DFT results

Compound; System; Theory; Remark; Overall reaction energy, normalised to the number of atoms removed [eV]
bare monoclinic ZrO2(-111); reaction Zr* + 4 CH3SH(g) → Zr vacancy holding 4 H + Zr(SCH3)4(g) at a top Zr atom (originally bonded to 6 O), 1.33 nm² cell; rev-vdW-DF2//r2SCAN+rVV10; r2SCAN+rVV10 missed its lab check on which materials etch; 1.14